Calculated properties

hybrid DFT (HSE06) gives the (100) monoclinic lanthanum(III) selenide surface [P2₁/m] (8.2 Å film) an ionisation energy of 5.69 eV.
N12 gives the (11-20) surface of PdCuSn2 [P-3m1] (8.2 Å film) a density of electronic states g(E) within roughly 0.2 eV on either side of the Fermi level of 0.501 states/eV per atom.
rev-vdW-DF2 gives the (010) monoclinic Ba₆PtS₅ surface [C2/m] (20.1 Å film) (remark: doubtful: it includes the strain energy of another functional's geometry) a surface energy per unit area of 0.84 J/m2.
PET-MAD-S 1.6 (machine-learned potential) predicts that monoclinic IrAsTe [P2₁/c] has a formation energy per atom of -0.49 eV per atom.
MS0 predicts that the (110) tetragonal Ba₂SrMg surface [P4/mmm] (18.3 Å film) has a computed E_gap of 0.00 eV.
DFT (r2SCAN) gives a Pd-for-Pt substitution (11-fold site) in tetragonal Pt₅SnP [P4/mmm] (1 in 20) a unit-cell parameter a of 3.956 angstrom, a unit-cell parameter c of 7.100 angstrom, an average distance from the dopant site to its 2 nearest neighbors of 2.466 angstrom and a volumetric strain based on volume per atom of -0.077 %.
DFT (PBEsol) gives the (100) tetragonal Rb₂NiH₄ surface [I4/mmm] (8.8 Å film) a surface energy per unit area of 0.24 J/m2.
r2SCAN+rVV10 predicts that a Re-for-Mn substitution in tetragonal LaMn₂GeSi [I4mm] (1 in 10) has a density of electronic states g(E) within roughly 0.4 eV on either side of the Fermi level of 0.554 states/eV per atom, a spin polarisation near the Fermi level of -27.88 %, a net spin magnetisation per cell of 33.97 Bohr magnetons and a maximum local spin moment of 3.879 Bohr magnetons.